Simulation summary

HSE predicts that CsK₂YbP₂O₈ (P3̄m1) has a calculated min. direct gap of 4.40 eV.

r²SCAN predicts that Ga₄Er₂Ba₆O₁₅ (P2/c) has an electron occupation of the 4p subshell per gallium atom of 0.8, an occupied Ga 4p band center relative to the valence band maximum of -2.55 eV, an electron occupation of the 2p subshell per oxygen atom of 5.1 and an occupied O 2p band center relative to the valence band maximum of -1.30 eV.

r²SCAN+U gives Mo₂GdFrO₈ (P3̄m1) a first-neighbor distance r(Mo–O) of 1.72 Å, a first-neighbor distance r(Gd–O) of 2.28 Å and a first-neighbor distance r(Fr–O) of 3.36 Å.

r²SCAN+U+rVV10 gives Na3Tl3FeBr8 (C2/m) a net magnetic moment μ of 0.00 Bohr magnetons per atom.

r²SCAN gives Pd₃NiMn (Cmcm) a N_3d(E_F) of Mn in states/(eV·Mn atom) of 0.20, a N_3d(E_F) of Ni in states/(eV·Ni atom) of 1.01 and a N_4d(E_F) of Pd in states/(eV·Pd atom) of 0.38.

r²SCAN+rVV10 gives UCaSr₂As₄ (P2/m) a V/N of 27.6 Å³ per atom.

r²SCAN predicts that AlZn₂Ag (Pmm2) has a V/N of 15.3 Å³ per atom.

r²SCAN predicts that IrRh₂La₃ (C2/m) has a DOS at the Fermi level of 0.34 per eV per atom.

r²SCAN predicts that IrMgSr₂O₆ (Fm3̄m) has a V/N of 12.2 Å³ per atom.

r²SCAN+U gives Ni₂CuSrF₈ (Cmmm) a V/N of 13.1 Å³ per atom.

r²SCAN gives Y9In3C2 (P-3m1) a number of electrons per f.u. not assigned to any atom of 0.63.

r²SCAN predicts that RhNi₂Mg₃ (P3̄m1) has a ρλ figure of merit along the worst transport axis of 18.7 ×10⁻¹⁶ Ω m².